DFT results

1. tetragonal NiAgBi4 in P4/mmm, tetragonal: SevenNet-l3i5 (machine-learned potential) volume per atom 27.5 A^3/atom
2. orthorhombic Cd5HgSTe5 in Pmm2, orthorhombic: M05 calculated E_gap 2.11 eV
3. monoclinic MgCd3Se4 in P21/m, monoclinic: r²SCAN heat of formation -0.84 eV/atom
4. tetragonal Hf5Se4 in I4/m, tetragonal: r²SCAN electronic DOS in a window of about ±0.2 eV centered on the Fermi energy 0.429 states/eV per atom, polycrystalline shear modulus in the Voigt-Reuss-Hill approximation 50.75 GPa, VRH-averaged elastic modulus E 129.1 GPa, elastic constant C11 135.2 GPa, elastic constant C12 61.35 GPa, elastic constant C13 73.88 GPa